Computed values

| compound | system | method | remark | result |
|---|---|---|---|---|
| α-cristobalite SiO2(101) with 2.4 OSiMe3 and 2.4 OH per nm² | etch step (*O)Si(CH3)3 + HI(g) → (*O)SiI(CH3)2 + CH4(g) (HI replacing CH3), 1.63 nm² cell | HSE06-D3(BJ)//r2SCAN+rVV10 | r2SCAN+rVV10 missed its lab check on barriers | forward activation barrier starting from the adsorbed reactant 1.34 eV; saddle-point energy relative to the separated reactants 1.11 eV; E_a,rev (from the adsorbed products) 2.42 eV; effective activation energy E_a,eff (largest uphill climb from any state to a later one, desorption included) 1.34 eV |
| bare cubic TaN(100), distorted | reaction HfI4 → HfI3* + I*, 1.54 nm² cell | rev-vdW-DF2//r2SCAN+rVV10 | r2SCAN+rVV10 missed its lab check on barriers; its electronic state is in doubt; the ideal slab's distortion is peculiar to this cell | E_TS − E_IS, with the adsorbed state as initial state (IS) 0.70 eV |
| Si(111) with a single hydrogen atom chemisorbed on each first-layer silicon atom | etch step (*Si)SiI3 → *SiI + SiI2(g) (SiI2 leaving), A_cell = 1.15 nm² | rev-vdW-DF2//r2SCAN+rVV10 | r2SCAN+rVV10 missed its lab check on barriers | activation energy 1.26 eV; largest forward energy span between any two states of the reaction profile, including desorption 1.40 eV |
| clean (0001) facet of Ru | reaction Ru(cymene)(chd) → C16H21Ru* + H* (by C-H scission; Ru(cymene)(chd) = (1,3-cyclohexadiene)(p-cymene)ruthenium) at a full inhibitor layer of aniline (bound by aniline → C6H6N* + ½ H2; 1.9 per nm²), less one molecule per cell,, in-plane cell area 1.57 nm² | optB88-vdW//r2SCAN+rVV10 | not checked against measurements; a higher saddle may lie on the way; crowded by its periodic images | E_TS − E_IS, with the adsorbed state as initial state (IS) 0.40 eV |
| Ge(100)-(2×1):Cl with one Cl on each dimer atom | etch step (*Ge)GeCl3 + Cl(g) → *Ge• + GeCl4(g) (Cl• breaking the last Ge-Ge back bond; once the site has reacted with 2 Cl2), 1.28 nm² slab cell | RPBE//r2SCAN+rVV10 | r2SCAN+rVV10 missed its lab check on barriers; includes the strain of a crowded layer; semilocal DFT tends to lower or remove radicals' barriers | forward activation barrier starting from the adsorbed reactant 0.39 eV; E_a,rev (from the adsorbed products) 4.81 eV; effective activation energy E_a,eff (largest uphill climb from any state to a later one, desorption included) 0.39 eV |
| bare m-HfO2(-111) | reaction SiMe2(NMe2)2 → SiMe2(NMe2)* + NMe2* (dissociative adsorption), in-plane supercell area 1.31 nm² | RPBE//r2SCAN+rVV10 | r2SCAN+rVV10 missed its lab check on barriers; the saddle may be that of another motion | surface reaction barrier from the adsorbed reactant, E_act 0.59 eV; ΔE_TS with reactants at infinite separation as reference 1.12 eV; ΔE‡_rev 0.26 eV; overall kinetic barrier (largest cumulative energy climb between any state and a later one) 1.12 eV |
| clean Si0.75Ge0.25(001)-(2×1) with a_in-plane = a_Si (ε = −1.0%) | reaction SiH4(g) → SiH3* + H* (dissociative adsorption; SiH3 goes to the Ge atom and H to the Si atom) at the two atoms of one dimer (bare Si and bare Ge), in-plane supercell area 2.36 nm² | RPBE//r2SCAN+rVV10 | r2SCAN+rVV10 missed its lab check on barriers; one random arrangement of the alloy | surface reaction barrier from the adsorbed reactant, E_act 0.32 eV; ΔE_TS with reactants at infinite separation as reference 0.50 eV; ΔE‡_rev 1.73 eV; overall kinetic barrier (largest cumulative energy climb between any state and a later one) 0.50 eV |
| otherwise clean Si(001)-2×1 with rebonded SB steps | reaction CH3* + H* → CH4(g) (recombinative desorption) at the two atoms of the upper terrace's last dimer (Ge-CH3 and Ge-H), 4.73 nm² cell | RPBE//r2SCAN+rVV10 | r2SCAN+rVV10 missed its lab check on barriers; a higher saddle may lie on the way; other bonds change too; the steps were kept buckled, though a level form with spins is lower in some methods; the surface rearranged as it relaxed | activation energy 2.01 eV |